First-principles data

At the PBE0-D3(BJ)/SMD//B3LYP-D4 level, the conversion of SiF(NH2)2(NHSiH3) and H2O2 to SiH3(NH2) and SiF(NH2)2(OOH) in an aqueous medium (pure water as a continuum only, non-dissociated solutes at 1 mol/L) (remark: checked against only a few measurements) shows a G(products) − G(reactants) at 25 °C of -13.3 kJ/mol.
According to PBE0-D3(BJ)/SMD//B3LYP-D4, the conversion of HF and Si(OH)(NH2)2(OSiH3) to SiF(OH)(NH2)2 and SiH3(OH) in an aqueous medium (pure water as a continuum only, non-dissociated solutes at 1 mol/L) (remark: checked against only a few measurements; the continuum hydrates HF too weakly) has a G(products) − G(reactants) at 25 °C of -34.5 kJ/mol.
At the ωB97M-V/C-PCM//B3LYP-D4 level, the aqueous reaction H3PO4 + [BF(OH)2(OSiH3)]⁻ → [P(O)(OH)2(OBF(OH)2)]⁻ + SiH3(OH) (undissociated molecules at 1 mol/L in pure water, no explicit solvent) (remark: checked against only a few measurements) shows a G(products) − G(reactants) at 25 °C of -45.8 kJ/mol.
At the DLPNO-CCSD(T)/CBS//B3LYP-D4 plus ωB97M-V/SMD solvation level, the conversion of HCl and InCl2(SbH2)(H2O) to InCl3(H2O) and SbH3 in an aqueous medium (pure water as a continuum only, non-dissociated solutes at 1 mol/L) (remark: checked against only a few measurements) shows a G(products) − G(reactants) at 25 °C of -16.0 kJ/mol.
According to r²SCAN-D4/SMD//B3LYP-D4, the aqueous reaction H3PO4 + Zn(OH)(OGa(OH)2(H2O))(H2O)2 → Zn(OH)(OP(O)(OH)2)(H2O)2 + Ga(OH)3(H2O) (pure water as a continuum only, non-dissociated solutes at 1 mol/L) (remark: checked against only a few measurements) has a G(products) − G(reactants) at 25 °C of -1.4 kJ/mol.
At the ωB97M-V/C-PCM//B3LYP-D4 level, the aqueous reaction H2O + H12N4O2Si4 (SMILES O[Si]1(O)N[SiH2]N[SiH2]N[SiH2]N1) → Si(OH)3(NHSiH2NHSiH2NHSiH2NH2) (pure water as a continuum only, non-dissociated solutes at 1 mol/L) (remark: checked against only a few measurements) shows a G(products) − G(reactants) at 25 °C of -15.2 kJ/mol.
According to ωB97M-V/SMD//B3LYP-D4, the conversion of S(O)2(OH)(OOH) and SiH(SiH3)3 to H2SO4 and SiH(SiH3)2(OSiH3) in an aqueous medium (pure water as a continuum only, non-dissociated solutes at 1 mol/L) (remark: checked against only a few measurements) has a G(products) − G(reactants) at 25 °C of -500.1 kJ/mol and an electronic reaction energy of -503.6 kJ/mol.
At the DLPNO-CCSD(T)/CBS//B3LYP-D4 plus ωB97M-V/SMD solvation level, the conversion of H2O2 and SiH(OSiH3)3 to H2O and Si(OH)(OSiH3)3 in an aqueous medium (pure water as a continuum only, non-dissociated solutes at 1 mol/L) (remark: checked against only a few measurements) shows a G(products) − G(reactants) at 25 °C of -454.7 kJ/mol.
According to LC-ωPBE-D3(BJ)/SMD//B3LYP-D4, the conversion of H2O and GeH3(GeH3) to H2 and GeH2(OH)(GeH3) in an aqueous medium (pure water as a continuum only, non-dissociated solutes at 1 mol/L) (remark: checked against only a few measurements) has a G(products) − G(reactants) at 25 °C of 8.1 kJ/mol.
At the PBE0-D3(BJ)/SMD//B3LYP-D4 level, the aqueous-phase reaction of Y(OH)2(OYF2(H2O))(H2O) with HCl to give YF2Cl(H2O) and Y(OH)3(H2O) (pure water as a continuum only, non-dissociated solutes at 1 mol/L) (remark: checked against only a few measurements) shows a G(products) − G(reactants) at 25 °C of -33.0 kJ/mol.
According to ωB97M-V/C-PCM//B3LYP-D4, the aqueous reaction H3PO4 + Si(OH)3(OHf(OH)3) → Si(OH)3(OP(O)(OH)2) + Hf(OH)4 (undissociated molecules at 1 mol/L in pure water, no explicit solvent) (remark: checked against only a few measurements) has a G(products) − G(reactants) at 25 °C of 21.1 kJ/mol.
At the r²SCAN-D4/SMD//B3LYP-D4 level, the conversion of HF and SiH(OH)(SiH3)(SnH3) to SiF(OH)(SiH3)(SnH3) and H2 in an aqueous medium (pure water as a continuum only, non-dissociated solutes at 1 mol/L) (remark: checked against only a few measurements; the continuum hydrates HF too weakly) shows a G(products) − G(reactants) at 25 °C of -112.2 kJ/mol.